Computed values

Ga3RhLa2 (Cm) | DFT (r2SCAN) | number of electrons in occupied 4s states per Ga atom: 1.1 | centroid of the occupied Ga 4s PDOS (EF = 0): -6.32 eV | number of electrons in occupied 4p states per Ga atom: 2.0 | centroid of the occupied Ga 4p PDOS (EF = 0): -2.48 eV